Calculated properties

Q: What does HSE06+D3 give for ZnGa2SeS3 (Pnma)?
A: The magnetic moment per atom is 0.00 μB/atom.

Task: estimate the r²SCAN result for Sc2TiO5 (C2/c).
Answer: magnetic moment per atom 0.00 μB/atom

Q: What does r²SCAN give for Pt6Cu5As (No. 71)?
A: The magnetic moment per atom is 0.00 μB/atom.

Q: What does r2SCAN+D4 give for Ta3Nb2O11BrF (P1)?
A: The magnetic moment per atom is 0.00 μB/atom.

Q: What does r2SCAN+U+rVV10 give for MgTiMo(PO4)3 (No. 161) (remark: the magnetic order is undecided)?
A: The magnetic moment per atom is 0.17 μB/atom.

Q: What does r2SCAN+rVV10 give for LiCd2Al5Te10 (I-4)?
A: The magnetic moment per atom is 0.00 μB/atom.

Q: What does r2SCAN+rVV10 give for thallium magnesium trifluoride (No. 221)?
A: The magnetic moment per atom is 0.00 μB/atom.

Q: What does r²SCAN give for Gd2Cr3O12 (No. 15) (remark: the magnetic order is undecided)?
A: The magnetic moment per atom is 0.00 μB/atom.

Q: What does HSE06 give for SnGe6Si (No. 111)?
A: The magnetic moment per atom is 0.00 μB/atom.

Task: estimate the r²SCAN result for nickel monosilicide (No. 59).
Answer: magnetic moment per atom 0.00 μB/atom

Q: What does r²SCAN give for PtTl (P6/mmm)?
A: The magnetic moment per atom is 0.00 μB/atom.

Q: What does HSE06 give for vanadia (No. 40)?
A: The magnetic moment per atom is 0.00 μB/atom.

Q: What does r²SCAN give for Tm6Ta5C11 (No. 12) (remark: 4f moments left out)?
A: The magnetic moment per atom is 0.00 μB/atom.

Q: What does HSE06 give for double perovskite Ba2ZnUO6?
A: The magnetic moment per atom is 0.00 μB/atom.

Q: What does r2SCAN+rVV10 give for Cd14SnSe16 (Pma2)?
A: The magnetic moment per atom is 0.00 μB/atom.

Q: What does r²SCAN give for Be9C3N2 (No. 119)?
A: The magnetic moment per atom is 0.00 μB/atom.

Task: estimate the r2SCAN+rVV10 result for RbSiF5 (No. 8).
Answer: magnetic moment per atom 0.00 μB/atom

Q: What does r2SCAN+D4 give for VO2(IO3) (Cc)?
A: The magnetic moment per atom is 0.00 μB/atom.

Q: What does r2SCAN+U give for LiCa7Mn8Te8O48 (P312) (remark: the magnetic order is undecided)?
A: The magnetic moment per atom is 0.32 μB/atom.

Task: estimate the HSE06+D3 result for KInSe2 (No. 15).
Answer: magnetic moment per atom 0.00 μB/atom

Task: estimate the r2SCAN+rVV10 result for NaBi2 (No. 129).
Answer: magnetic moment per atom 0.00 μB/atom

Q: What does r²SCAN give for Ba2TaO4 (No. 139)?
A: The magnetic moment per atom is 0.00 μB/atom.

Q: What does r2SCAN+rVV10 give for LiYMgSe3 (No. 12)?
A: The magnetic moment per atom is 0.00 μB/atom.

Task: estimate the r²SCAN result for nickel(II) orthosilicate olivine.
Answer: magnetic moment per atom 0.00 μB/atom

Task: estimate the r²SCAN result for V3Se3S (No. 11).
Answer: magnetic moment per atom 0.00 μB/atom

Task: estimate the r2SCAN+rVV10 result for ThSb3N (P4/nmm).
Answer: magnetic moment per atom 0.00 μB/atom

Task: estimate the r2SCAN+rVV10 result for Pr2TeF4 (No. 166) (remark: 4f moments left out).
Answer: magnetic moment per atom 0.00 μB/atom

Task: estimate the r2SCAN+rVV10 result for BiSiS3 (No. 148).
Answer: magnetic moment per atom 0.00 μB/atom

Task: estimate the r²SCAN result for CaCu2TiO4 (No. 13).
Answer: magnetic moment per atom 0.00 μB/atom

Q: What does r²SCAN give for Ta3Ge (P42/n)?
A: The magnetic moment per atom is 0.00 μB/atom.

Q: What does r²SCAN give for Ti2MnCu2Hg2 (No. 139)?
A: The magnetic moment per atom is 0.00 μB/atom.

Q: What does r²SCAN give for hafnium orthosilicate (No. 63)?
A: The magnetic moment per atom is 0.00 μB/atom.